Formula & Space group & Case & Functional & Result \\
\hline
TiBrCl & P4/nmm & - & PET-OMat-S (machine-learned potential) & mean atomic volume 22.8 A^3/atom \\
Ni3Sn & Pmmn & (100) surface, 6.4 Å film & DFT (PBE) & avg. NN distance r$_{NN}$ 2.569 Å; slab thickness d between the centres of the outermost atoms 4.555 Å; separation of the closest pair of atoms 2.537 Å \\
SnGe$_{4}$C(11$\bar{2}$0) & P3m1, No. 156 & 7.7 Å thick layer & DFT (PBE) & density of states within about 0.2 eV of the Fermi energy 0.325 states/eV per atom \\
BiSbSeTe2 & C2/m & sheet, 1 layer & PBEsol+D3(BJ) & conduction band minimum below the vacuum level 4.22 eV \\